Simulation summary

With HSE, we obtain for a Ge_Zr-Al_Zr pair in m-ZrO2 (charge 0, spin 1/2, about C1 symmetry, nucleus: O with 4 Zr at 2.13 to 2.29 Å, 2.83 Å from the atom with the most spin) (remark: a lower, rearranged state exists) a local p-channel spin population (PAW-sphere projection) of 0.012 electrons.
With HSE06 on r²SCAN geometries, we obtain for an In atom (bonded to 5 O; 2.62 Å from the defect) at two interstitial H from a split H2 (charge 0; as one H on metal and a hydroxyl; the metals nearest to either H are Zn at 1.8 Å, In at 2.0 Å, Zn at 2.5 Å, In at 2.6 Å and In at 2.6 Å) in In-Zn-O in the amorphous phase (In:Zn at. ratio 2:1) (remark: such values missed their lab check, which had only other elements; a learned potential made the glass) a ¹¹⁵In nuclear quadrupole coupling constant (C_Q) of 193 MHz.
With GGA-PBEsol, we obtain for the band of the antisymmetric C-H stretch of CH3 bonded to O (2 modes per cell) at the reacting site after the step O-H* + SiMe3(OMe) → O-SiMe2(OMe)* + CH4 on SiO2 (amorphous, surface OH: 4.1 nm⁻²) (1.5 nm² cell) (remark: one small patch, and a learned potential made the glass; the product may have lower forms) a d_avg of the bonds involved in the stretching mode of 1.103 Å.
With r²SCAN on HSE06 geometries, we obtain for a Cd_Ga-Cd_Ga pair in GaN (charge +1, spin 3/2, about C1 symmetry, nucleus: Ga with 4 N at 1.90 to 1.96 Å, 4.09 Å from the atom with the most spin) a ⁶⁹Ga quadrupole coupling constant of 12.8 MHz and an atomic spin population (Voronoi partitioning) of -0.002 electrons.
With LC-ωPBE-D3(BJ)/SMD//B3LYP-D4, we obtain for the aqueous reaction Si(NH2)3-NH2 + F⁻ (Si–N cleavage, SiN_x cluster model) (1 further explicit water, etchant at 1 mol/L, associative path) (remark: this method missed its lab check; with so few waters the separated reactants lie too high, so the etchant seems too reactive) a ΔGPC relative to isolated reactants (T = 25 °C) of -6.4 kJ mol⁻¹.
Calculations on the reaction Al(dmap)I* → AlI* + dmap* on Al/Cu-terminated η2-CuAl(001) (axes b < c < a) (dmap: 1-dimethylamino-2-propoxide) with rev-vdW-DF2 (remark: this method puts whole depositions too far uphill) yield a surface reaction energy ΔE, each adsorbate in its own cell of 0.46 eV.
With RPBE//rev-vdW-DF2, we obtain for CH3O adsorbed on Rh(211) precovered with 5.6 Cl per nm² (1.07 nm² cell) (remark: the same calculation in rev-vdW-DF2 missed its lab check on clean surfaces) a ΔEf (vs. CH4(g), H2O(g), H2(g)) of 1.95 eV and an E_ads − E_ads(clean surface), positive if weaker of 0.84 eV.
Calculations on Ni 6-atom cluster supported on TiN(111) with a complete F layer occupying the next layer of N sites (lowest flat-lying form) with r²SCAN+rVV10 (remark: an idealized termination; the flat form isn't level) yield a d_min(Ni-Ni) in the cluster of 2.23 Å, a minimum distance to surface F atoms of 2.06 Å, a Q_Bader of the cluster of 0.69 e, a total Hirshfeld spin moment of the cluster of 6.6 Bohr magnetons and a cluster adhesion energy referenced to the unrelaxed gas-phase cluster in its supported shape (positive means bound) of 1.47 eV.